Simulation summary

When the (100) surface of Ni4Pd2In2N [P4/mmm] (no spin) is calculated with r²SCAN, the surface energy is 1.42 J/m2.